Al(CH3)2Cl·CH3CH(CH3)OH adduct preceding gas-phase protolysis to Al(CH3CH(CH3)O)(CH3)Cl and CH4, singlet
functional: ωB97X-D3(BJ)
Al-C distance (bond that the reaction breaks): 1.96 Å
Al-C Mayer bond order (bond that the reaction breaks): 1.06
H-O distance (bond that the reaction breaks): 0.97 Å
H-O Mayer bond order (bond that the reaction breaks): 0.93
Al-O distance (bond that the reaction forms): 1.96 Å
Al-O Mayer bond order (bond that the reaction forms): 0.48

post-reactive complex in the gas-phase reaction of Al(CH3)2Cl with H2O2 to give Al(CH3)(OOH)Cl and CH4, singlet
functional: ωB97X-D3(BJ)
Al-C distance (bond that the reaction breaks): 2.95 Å
Al-C Mayer bond order (bond that the reaction breaks): 0.14
H-O distance (bond that the reaction breaks): 2.74 Å
H-O Mayer bond order (bond that the reaction breaks): 0.00
Al-O distance (bond that the reaction forms): 1.77 Å
Al-O Mayer bond order (bond that the reaction forms): 1.35